Computed values

1. C9H13N3O4 (P-1): DFT (r2SCAN) r2SCAN gap without the coupling 3.19 eV
2. C₁₂H₁₂CdCl₂N₂O₂ (No. 2): DFT (r2SCAN) r2SCAN gap without the coupling 2.89 eV
3. Ge(IO₃)₄ (No. 2): DFT (r2SCAN) r2SCAN gap without the coupling 3.39 eV
4. Na2PbRh2O6 (C2/m): DFT (r2SCAN) r2SCAN gap without the coupling 1.28 eV